a-SbS (atomic ratio Sb:S = 16:84) was studied in r2SCAN+rVV10 (remark: a learned potential made the glass; this method failed its lab check; its conductivities tend to be low), where its Allen-Feldman thermal conductivity (100 K) equals 0.133 W/(m K), its Allen-Feldman thermal conductivity (150 K) equals 0.143 W/(m K), its Allen-Feldman thermal conductivity (200 K) equals 0.147 W/(m K), its Allen-Feldman thermal conductivity (250 K) equals 0.149 W/(m K), its Allen-Feldman thermal conductivity (400 K) equals 0.152 W/(m K) and its Allen-Feldman thermal conductivity (500 K) equals 0.152 W/(m K).
Within r2SCAN+rVV10, amorphous Si79N14H7 at 2.344 g/cm³ (remark: a learned potential made the glass; this method failed its lab check; its conductivities tend to be low) is found to have a Allen-Feldman thermal conductivity (100 K) of 0.413 W/(m K), a Allen-Feldman thermal conductivity (150 K) of 0.553 W/(m K), a Allen-Feldman thermal conductivity (200 K) of 0.634 W/(m K), a Allen-Feldman thermal conductivity (250 K) of 0.684 W/(m K), a Allen-Feldman thermal conductivity (400 K) of 0.750 W/(m K) and a Allen-Feldman thermal conductivity (500 K) of 0.768 W/(m K).
Within r2SCAN+rVV10, amorphous Ge22Sb13S44Se21 (remark: a learned potential made the glass; this method failed its lab check; its conductivities tend to be low) is found to have a Allen-Feldman thermal conductivity (100 K) of 0.141 W/(m K), a Allen-Feldman thermal conductivity (150 K) of 0.155 W/(m K), a Allen-Feldman thermal conductivity (200 K) of 0.162 W/(m K), a Allen-Feldman thermal conductivity (250 K) of 0.166 W/(m K), a Allen-Feldman thermal conductivity (400 K) of 0.170 W/(m K) and a Allen-Feldman thermal conductivity (500 K) of 0.172 W/(m K).
Within r2SCAN+rVV10, a-Hf17.3Si10La7.3O65.5 (remark: a learned potential made the glass; this method failed its lab check; its conductivities tend to be low) is found to have a Allen-Feldman thermal conductivity (600 K) of 0.782 W/(m K).
Within r2SCAN+rVV10, a-Sn17.7In14.3W2.8O65.2 (remark: a learned potential made the glass; this method failed its lab check; its conductivities tend to be low) is found to have a Allen-Feldman thermal conductivity (600 K) of 0.844 W/(m K).
Within r2SCAN+rVV10, a-SiO (atomic ratio Si:O = 91:9, mass density 2.335 g cm⁻³) (remark: a learned potential made the glass; this method failed its lab check; its conductivities tend to be low) is found to have a Allen-Feldman thermal conductivity (600 K) of 0.810 W/(m K).
a-GeSbTeSe (atomic ratio Ge:Sb:Te:Se = 7:54:25:14) was studied in r2SCAN+rVV10 (remark: a learned potential made the glass; this method failed its lab check; its conductivities tend to be low), where its Allen-Feldman thermal conductivity (100 K) equals 0.151 W/(m K), its Allen-Feldman thermal conductivity (150 K) equals 0.157 W/(m K), its Allen-Feldman thermal conductivity (200 K) equals 0.160 W/(m K), its Allen-Feldman thermal conductivity (250 K) equals 0.161 W/(m K), its Allen-Feldman thermal conductivity (400 K) equals 0.162 W/(m K) and its Allen-Feldman thermal conductivity (500 K) equals 0.162 W/(m K).
a-Hf16.3Si8.5Zr5.8Al3.4O66.1 was studied in r2SCAN+rVV10 (remark: a learned potential made the glass; this method failed its lab check; its conductivities tend to be low), where its Allen-Feldman thermal conductivity (600 K) equals 0.862 W/(m K).